First-principles data

| Crystal | Space group | Functional | Result |
|---|---|---|---|
| Pd₃ZnB | Cmmm | r2SCAN meta-GGA | 4d orbital population per Pd atom (occupied states) 9.3; centre of gravity of the occupied Pd 4d states with respect to the Fermi energy -3.56 eV; 3d orbital population per Zn atom (occupied states) 10; centre of gravity of the occupied Zn 3d states with respect to the Fermi energy -7.35 eV; 2p orbital population per B atom (occupied states) 2.4; centre of gravity of the occupied B 2p states with respect to the Fermi energy -4.96 eV |
| Nb₆RhSn | Pm-3 | r2SCAN meta-GGA | 5p orbital population per Sn atom (occupied states) 2.8; centre of gravity of the occupied Sn 5p states with respect to the Fermi energy -3.71 eV |
| Sc₅Sn₃ | I4/mcm | r2SCAN meta-GGA | 3d orbital population per Sc atom (occupied states) 1.9; centre of gravity of the occupied Sc 3d states with respect to the Fermi energy -1.53 eV; 5s orbital population per Sn atom (occupied states) 1.4; centre of gravity of the occupied Sn 5s states with respect to the Fermi energy -7.76 eV; 5p orbital population per Sn atom (occupied states) 3.4; centre of gravity of the occupied Sn 5p states with respect to the Fermi energy -2.49 eV |
| NiPt₅ | C2/m | r2SCAN meta-GGA | 3d orbital population per Ni atom (occupied states) 8.6; centre of gravity of the occupied Ni 3d states with respect to the Fermi energy -2.54 eV; 5d orbital population per Pt atom (occupied states) 9.0; centre of gravity of the occupied Pt 5d states with respect to the Fermi energy -3.49 eV |
| C4H12I3O2S2Tl | C2/c | r2SCAN+rVV10 | 5p orbital population per I atom (occupied states) 5.3; barycentre of the filled part of the I 5p band referenced to the valence band edge Ev -0.74 eV |
| Ba₈PdBi₅ | I-4 | r2SCAN+rVV10 | 5p orbital population per Ba atom (occupied states) 6.0; centre of gravity of the occupied Ba 5p states with respect to the Fermi energy -13.44 eV; 4d orbital population per Pd atom (occupied states) 9.8; centre of gravity of the occupied Pd 4d states with respect to the Fermi energy -1.60 eV; 6s orbital population per Bi atom (occupied states) 1.8; centre of gravity of the occupied Bi 6s states with respect to the Fermi energy -9.39 eV |
| FrGdZnTe₃ | Cmcm | r2SCAN+rVV10 | 5d orbital population per Gd atom (occupied states) 1.9; 4f orbital population per Gd atom (occupied states) 7.1; barycentre of the filled part of the Gd 4f band referenced to the valence band edge Ev -5.11 eV; 3d orbital population per Zn atom (occupied states) 10; barycentre of the filled part of the Zn 3d band referenced to the valence band edge Ev -6.86 eV; 5s orbital population per Te atom (occupied states) 1.8 |
| Ti6NiP2 | P-62m | r2SCAN meta-GGA | 3d orbital population per Ti atom (occupied states) 3.0; centre of gravity of the occupied Ti 3d states with respect to the Fermi energy -1.60 eV; 3d orbital population per Ni atom (occupied states) 8.7; centre of gravity of the occupied Ni 3d states with respect to the Fermi energy -2.96 eV; 3p orbital population per P atom (occupied states) 3.9; centre of gravity of the occupied P 3p states with respect to the Fermi energy -4.15 eV |
| C₁₂H₁₀Br₂ | C2/c | r2SCAN+rVV10 | 2p orbital population per C atom (occupied states) 3.1; 1s orbital population per H atom (occupied states) 0.7; barycentre of the filled part of the H 1s band referenced to the valence band edge Ev -5.30 eV; 4p orbital population per Br atom (occupied states) 5.1; barycentre of the filled part of the Br 4p band referenced to the valence band edge Ev -2.68 eV |
| RbH₃Cl₄ | R-3c | r2SCAN meta-GGA | 4p orbital population per Rb atom (occupied states) 6.0; barycentre of the filled part of the Rb 4p band referenced to the valence band edge Ev -8.18 eV; 1s orbital population per H atom (occupied states) 0.4; barycentre of the filled part of the H 1s band referenced to the valence band edge Ev -4.47 eV; 3p orbital population per Cl atom (occupied states) 5.5; barycentre of the filled part of the Cl 3p band referenced to the valence band edge Ev -1.05 eV |
| alpha-titanium phosphate (Ti(HPO₄)₂·H₂O) | - | r2SCAN+rVV10 | 2p orbital population per O atom (occupied states) 5.0; barycentre of the filled part of the O 2p band referenced to the valence band edge Ev -2.83 eV |
| Ba₆Cu₃N₅ | P4₂mc | r2SCAN meta-GGA | 5p orbital population per Ba atom (occupied states) 5.9; barycentre of the filled part of the Ba 5p band referenced to the valence band edge Ev -13.15 eV; 3d orbital population per Cu atom (occupied states) 9.5; barycentre of the filled part of the Cu 3d band referenced to the valence band edge Ev -2.87 eV; 2p orbital population per N atom (occupied states) 4.7; barycentre of the filled part of the N 2p band referenced to the valence band edge Ev -1.97 eV |